{"compound": "La2O2S(01-11) [P-3m1] covered by SnO2(100) [P4_2/mnm]", "method": "r2SCAN+rVV10 with HSE06 band edges", "ΔEv (SnO2 relative to La2O2S) [eV]": -2.30, "ΔEc (SnO2 relative to La2O2S) [eV]": -3.53}
{"compound": "crystalline Ti on an a-ZrO2 substrate, interfacial oxygen 7 nm⁻²", "method": "r²SCAN", "remark": "a learned potential made the glass", "work function of the separated electrode [eV]": 3.847, "unrelaxed Wad [J m⁻²]": 3.249}
{"compound": "VB(010) [Cmcm] deposited on AgCu2PS4(010) [Pmn2_1]", "method": "r2SCAN+rVV10 with HSE06 band edges", "remark": "this method failed a lab check: a barrier's change between two metals on one substrate", "Schottky barrier to the conduction band [eV]": 1.58, "Schottky barrier to the valence band [eV]": 0.91}
{"compound": "RhGe contact to AlGaN2(10-10)", "method": "r²SCAN", "areal energy density of the interface [J m⁻²]": 2.19}
{"compound": "film of TiTe2(0001) [P-3m1] on As2Te3(001) [C2/m]", "method": "r2SCAN+rVV10", "minimum distance across the interface d_min [Å]": 3.32, "interface dipole Δ [eV]": 0.19}
{"compound": "largely disordered NiTa on an a-HfO2 substrate, interfacial oxygen 4.5 nm⁻²", "method": "r2SCAN with HSE06 band edges", "remark": "a learned potential made the glass; doubtful", "Schottky barrier to the valence band [eV]": 3.883}
{"compound": "Ag(001) in contact with La2SiO5(−101)", "method": "r2SCAN+rVV10", "interfacial separation [Å]": 2.04}
{"compound": "MoB2(01-12) [R-3m] deposited on Rb2SnCl6(111) [Fm-3m]", "method": "r2SCAN+rVV10 with HSE06 band edges", "remark": "this method failed a lab check: a barrier's change between two metals on one substrate", "Schottky barrier to the conduction band [eV]": 0.20, "Schottky barrier to the valence band [eV]": 3.57}
{"compound": "a-Ga0.8Hf0.2O1.6–Ge interface", "method": "r2SCAN with hybrid band edges", "remark": "a learned potential made the glass; this method failed its lab check", "conduction-band offset ΔEc (Ga0.8Hf0.2O1.6 minus Ge) [eV]": 0.815, "valence-band offset ΔEv (barrier for holes from Ge into Ga0.8Hf0.2O1.6) [eV]": 3.643}
{"compound": "Cu(111) in contact with Ti-ended Ti2AlC(0001)", "method": "r2SCAN+rVV10", "remark": "this method failed its lab check", "work of separation [J m⁻²]": 4.22, "adhesion work (no more than twice the surface energy of the metal) [J m⁻²]": 3.71, "Young's contact angle [degrees]": 0}
{"compound": "IrAs3(100) [Im-3] covered by CdZnTe2(001) [P-4m2] [zincblende (100)]", "method": "r2SCAN+rVV10 with HSE06 band edges", "ΔEv (CdZnTe2 relative to IrAs3) [eV]": -0.44, "ΔEc (CdZnTe2 relative to IrAs3) [eV]": 0.36}
{"compound": "Fm-3m ScSb(100) on C2/c Y2GeO5(10-1)", "method": "r2SCAN+rVV10", "minimum distance across the interface d_min [Å]": 2.00, "interface dipole Δ [eV]": 0.57}
{"compound": "film of La2SiO5(100) [P2_1/c] on Sr2ZnN2(110) [I4/mmm]", "method": "r2SCAN+rVV10", "work of separation [J m⁻²]": 1.21, "minimum distance across the interface d_min [Å]": 2.49, "interface dipole Δ [eV]": -0.49}
{"compound": "MoSSe on MoSeTe", "method": "r2SCAN+rVV10 with HSE06 band edges", "remark": "this method failed a lab check: barrier for holes", "ΔEv (MoSeTe relative to MoSSe) [eV]": 0.546}
{"compound": "Lu contact to SiGe(001)", "method": "r2SCAN with HSE06 band edges", "Schottky barrier to the conduction band [eV]": 0.22, "Schottky barrier to the valence band [eV]": 0.81}
{"compound": "Er3Si5 on Si(111), with segregated Te", "method": "r2SCAN with HSE06 band edges", "remark": "this method failed its lab check; 4f levels left out", "Schottky barrier to the conduction band [eV]": 0.13, "Schottky barrier to the valence band [eV]": 0.99}
{"compound": "AlAs0.75P0.25/Zn0.0625Mg0.9375S0.5Se0.5 on In0.0625Al0.9375As(110)", "method": "HSE06 with spin–orbit coupling", "remark": "this method failed a lab check: barrier for electrons", "ΔEc (Zn0.0625Mg0.9375S0.5Se0.5 relative to AlAs0.75P0.25) [eV]": 0.181}
{"compound": "F-43m CuBr(110) on I-42d AgInS2(110)", "method": "r2SCAN+rVV10 with dielectric-dependent hybrid r2SCAN band edges", "remark": "this method missed its lab check", "ΔEv (CuBr relative to AgInS2) [eV]": 0.46, "ΔEc (CuBr relative to AgInS2) [eV]": 1.38}
{"compound": "Fm-3m NdTe(100) on Fm-3m ScB12(111)", "method": "r2SCAN+rVV10", "minimum distance across the interface d_min [Å]": 2.52, "work function of NdTe minus that of ScB12 [eV]": -2.87}
{"compound": "film of HfN(100) [Fm-3m] on TiAlN2(001) [P4/mmm] [rock salt (100)]", "method": "r2SCAN+rVV10", "work of separation [J m⁻²]": 1.61, "minimum distance across the interface d_min [Å]": 2.18, "work function of HfN minus that of TiAlN2 [eV]": 0.57}
{"compound": "In0.75Al0.25P/In0.25Ga0.75As on GaAs(001)", "method": "HSE06 with spin–orbit coupling", "ΔEc (In0.25Ga0.75As relative to In0.75Al0.25P) [eV]": -0.440, "ΔEv (In0.75Al0.25P relative to In0.25Ga0.75As) [eV]": -0.612, "calculated band gap Eg of In0.75Al0.25P [eV]": 2.002, "calculated band gap Eg of In0.25Ga0.75As [eV]": 0.950}
{"compound": "crystalline Nb3ZrN4 on an a-Al2O3 substrate", "method": "r²SCAN", "remark": "a learned potential made the glass", "work function of the separated electrode [eV]": 4.688, "unrelaxed Wad [J m⁻²]": 0.906}
{"compound": "h-BN monolayer on a TiN(100) electrode", "method": "r2SCAN+rVV10", "work per unit area to rigidly separate the interface [J m⁻²]": 0.509, "interfacial spacing [Å]": 3.058, "work function Φ of the contact [eV]": 2.852, "sheet-induced vacuum level shift [eV]": -0.426}
{"compound": "Zr2Si on Si(001), with segregated W", "method": "r2SCAN with HSE06 band edges", "remark": "this method failed its lab check", "Schottky barrier to the conduction band [eV]": 0.29, "Schottky barrier to the valence band [eV]": 0.83}